{"formula": "Ca2LaNi2", "sg": "C2/c", "xc": "DFT (r2SCAN)", "elastic modulus c11 [GPa]": 40.8, "elastic modulus c12 [GPa]": 33.9, "elastic modulus c13 [GPa]": 10.2, "elastic modulus c22 [GPa]": 59.7, "elastic modulus c23 [GPa]": 32.5, "elastic modulus c33 [GPa]": 78.8}
{"formula": "C4H6N6O5", "sg": "P21", "xc": "r2SCAN+rVV10 shifted to the HSE06 gap", "energy at which direct absorption first reaches 1 per micrometre [eV]": 3.35, "calculated onset–gap separation (E_onset − E_gap) [eV]": 0.00, "energy at which direct absorption first reaches 10 per micrometre [eV]": 3.38, "coefficient of direct absorption for 589 nm light [per μm]": 0.00, "η_max of an ideal 0.5 μm thick solar cell (direct transitions only) [%]": 1.9}
{"formula": "Cs₂Se₃Si", "sg": "C2/m, #12", "xc": "r2SCAN+rVV10", "m_e* [m0]": 1.40}
{"formula": "CuV4O11", "sg": "Cm", "xc": "DFT (r2SCAN)", "main component V_zz of the EFG tensor at Cu [×10²¹ V/m²]": 14.9, "EFG asymmetry parameter η at the Cu site": 0.45, "Cu quadrupolar coupling constant C_Q (absolute value) [MHz]": 79.1, "highest NQR transition frequency for Cu [MHz]": 40.9}
{"formula": "AlNi₅", "sg": "Cmmm, #65", "xc": "DFT (r2SCAN)", "volume magnetization μ_0M [T]": 0.39, "spin polarization at E_F [%]": -45}
{"formula": "B₂CaO₆Zr", "sg": "R3̄, #148", "xc": "DFT (r2SCAN)", "energy spacing of the two uppermost valence bands [eV]": 0.29}
{"formula": "C₂₁H₁₃N₃O₂", "sg": "P1̄, #2", "xc": "r2SCAN+rVV10 shifted to the HSE06 gap", "long-wavelength refractive index": 1.95, "ion-clamped dielectric constant": 3.82, "refractive index at a wavelength of 589 nm": 2.10, "long-wavelength birefringence": 0.474, "589 nm birefringence": 0.679, "energy at which direct absorption first reaches 1 per micrometre [eV]": 2.74}
{"formula": "AgF₂MnSe", "sg": "P4/mmm, #123", "xc": "DFT (r2SCAN)", "G [GPa]": 34.0, "modulus of elasticity in tension [GPa]": 88.2, "ν": 0.30, "volumetric mass density [g/cm³]": 5.65, "hydrostatic bulk modulus [GPa]": 59.9, "universal elastic anisotropy index": 2.3}